Th2Ge (I4/mcm), (101) surface, 11.6 Å film / r²SCAN / DOS near E$_F$ (about ±0.2 eV) 0.931 states/eV per atom
MoTaS$_4$ (Pmma, #51), 2D form, 1 layer / LDA / DOS near E$_F$ (about ±0.2 eV) 0.464 states/eV per atom
MnAu2Ga (Fm-3m) / HSE06 / DOS near E$_F$ (about ±0.2 eV) 0.279 states/eV per atom / spin polarization ratio near the Fermi energy -21.76 % / largest on-site spin moment 4.391 μB
NiVGe (P2$_1$/m, #11), (001) face, 13.4 Å film / r²SCAN / DOS near E$_F$ (about ±0.2 eV) 0.730 states/eV per atom